DFT results

According to vdW-DF-C09, the (100) surface of Ag2HgGeSe4 [I-42m] (8.8 Å film) has an electron affinity χ of 4.96 eV.
According to HSE06, Mo substituting for W (next to 2 Se and 4 Te) in a sheet of W2SeTe3 (1 in 12) (remark: doubtful) has an electron affinity χ of 3.70 eV.
According to r2SCAN+D3(BJ), the (100) facet of Ga3N2P [Imm2] (5.1 Å film) has an electron affinity χ of 4.11 eV.
At the HSE06 level, the (010) facet of Sc2V2O7 [C2/m] (13.3 Å film) (remark: doubtful) shows an electron affinity χ of 2.55 eV.
At the PBEsol+D3(BJ) level, the (010) facet of Mg2Cd2S3Se [Cm] (10.3 Å film) shows an electron affinity χ of 3.88 eV.
According to PBEsol, neutral Se_S in a sheet of Pb3CdSSe3 (32-atom cell) (remark: doubtful) has an electron affinity χ of 3.58 eV.
At the HSE06 level, the (100) surface of Rb2PdN2O4Cl2 [Cmce] (7.6 Å film) shows an electron affinity χ of 2.65 eV.
At the r2SCAN+rVV10 level, the (100) surface of RbNa2NiO2 [I4/mmm] (9.3 Å film) shows an electron affinity χ of 1.64 eV.
According to PBEsol, the (010) surface of Zn5SeTe4 [Cm] (8.5 Å film) has an electron affinity χ of 3.43 eV.
At the PBEsol level, the (010) facet of Be2HgZnSe4 [Cm] (5.8 Å film) shows an electron affinity χ of 4.00 eV.
At the HSE06 level, the (010) facet of KLiBr2 [Cmcm] (21.7 Å film) shows an electron affinity χ of 2.19 eV.
According to PBEsol, a (100) film of Rb2NiH4 (about 9 Å thick (on the ordered crystal's own axes), with F for the outermost H) has an electron affinity χ of 2.63 eV.
According to r2SCAN, the (100) facet of Cd3Hg2Te5 [Imm2] (6.9 Å film) has an electron affinity χ of 3.82 eV.
According to HSE06, the (001) facet of BeTl2GeTe4 [I-42m] (9.8 Å film) has an electron affinity χ of 4.42 eV.
At the PBEsol level, the (11-20) facet of LaSnSbO6 [P312] (10.7 Å film) shows an electron affinity χ of 4.56 eV.
According to HSE06, the (010) surface of InGa2Al2Sb5 [Cm] (8.8 Å film) has an electron affinity χ of 3.80 eV.
At the LDA level, the (11-20) facet of pilsenite (Bi4Te3) (9.0 Å film) shows an electron affinity χ of 4.32 eV.
According to HISS, a sheet of HfZrS2Te2 has an electron affinity χ of 4.84 eV.
According to r2SCAN, the (11-20) surface of Na3LaCl6 [R-3] (3.5 Å film) has an electron affinity χ of 2.53 eV.
At the SG4 level, the (100) surface of Ba2Cu2O3 [C2/m] (19.4 Å film) shows an electron affinity χ of 1.61 eV.
At the PBEsol level, the (11-20) facet of RbMnVCl6 [P312] (9.5 Å film) (remark: doubtful: the cells may differ in a second way, such as a distortion that only some of them made, so their differences needn't come from the stated change) shows an electron affinity χ of 5.39 eV.
According to PBEsol+SOC, the (100) surface of Ga2PAs [Pca21] (10.2 Å film) has an electron affinity χ of 4.14 eV.
At the r2SCAN level, the (100) surface of In6P5As [C2] (12.5 Å film) shows an electron affinity χ of 4.05 eV.
According to WC, the (100) facet of SnHg3Se4 [I-42m] (12.5 Å film) has an electron affinity χ of 4.34 eV.